1. InCl₃ on clean NiSi(010) (Pnma setting, b the shortest axis), not dissociated, surface concentration 0.89E14 cm-2: r²SCAN+rVV10 (remark: partly dissociated, with a bond stretched by over 18%; the thin slab distorts; the surface is metastable, as it has a lower form; at best metastable, as a reacted form is lower in r2SCAN+rVV10) shortest In_ads–Si_surf bond distance 2.65 Å, shortest Cl_ads–Ni_surf bond distance 2.34 Å, shortest Cl_ads–Si_surf bond distance 2.16 Å, largest change in In-Cl bond length on adsorption 0.599 Å